Computed values

Calculations on a phosphorus-for-sulfur substitution in Pt3S2Se4 (C2/m, #12) (1 out of 6) with PBE+D3(BJ) (remark: doubtful: the average over energy may be far from the value at the Fermi level itself, and can even change the other way) yield a density of states within about 0.4 eV of the Fermi energy of 0.207 states/eV per atom.
With LAK, we obtain for a neutral tungsten vacancy in W2Zr (I4_1/amd, #141) (-2.4% biaxial strain in the (001) plane, 24-atom supercell) a density of states within about 0.4 eV of the Fermi energy of 0.652 states/eV per atom.
With WC, we obtain for a neutral Al vacancy in AlCu (P4/mmm) (under +1.5% of biaxial strain in the (001) plane, 32-atom cell) a density of states within about 0.4 eV of the Fermi energy of 0.277 states/eV per atom.
Calculations on Sn substituting for Zr (site 1 of 2) in HfZr3Nb2N6 (P-6m2) (8.33% Sn) with rev-vdW-DF2 yield a density of states within about 0.4 eV of the Fermi energy of 0.330 states/eV per atom.
Calculations on B4NbTa2Ti (P2/m, #10) with vdW-DF-cx yield a density of states within about 0.4 eV of the Fermi energy of 0.242 states/eV per atom.
Calculations on a neutral selenium vacancy (site 1 of 3) in Pt2Se6Sn (P-3m1, #164) (36-site supercell) with DFT-LDA (remark: doubtful: the average over energy may be far from the value at the Fermi level itself, and can even change the other way) yield a density of states within about 0.4 eV of the Fermi energy of 0.234 states/eV per atom.
With GGA-PBEsol, we obtain for a fluorine-for-oxygen substitution (next to 1 Ir and 2 Pt) in IrO4Pt (Cmmm, #65) (1 out of 16) a density of states within about 0.4 eV of the Fermi energy of 0.547 states/eV per atom.
With GGA-PBE, we obtain for Al6Ga (R-3m, #166) a density of states within about 0.4 eV of the Fermi energy of 0.360 states/eV per atom.